Simulation summary

| compound | space group | case | theory | remark | Seebeck coefficient at 600 K (doping 1e+18 per cm³) [μV/K] | Seebeck coefficient at 600 K (doping 1e+19 per cm³) [μV/K] | Seebeck coefficient at 600 K (doping 1e+20 per cm³) [μV/K] | Seebeck coefficient at 600 K (doping 1e+21 per cm³) [μV/K] |
|---|---|---|---|---|---|---|---|---|
| Sc<sub>4</sub>C<sub>3</sub> | I-43d | holes in the valence band | r²SCAN + SOC | The undoped crystal's own electrons and holes change the coefficient by 10 μV/K or more up to 10¹⁸ per cm³ at 600 K and up to 10¹⁹ at 900 K, and the second set's often at heavier doping and lower temperature too. Those values hang on the gap, and on giving electrons and holes the same relaxation time. r2SCAN usually makes a gap too narrow. HSE06 gives these bands a gap of 1.01 eV | 476 | 302 | 131 | 41 |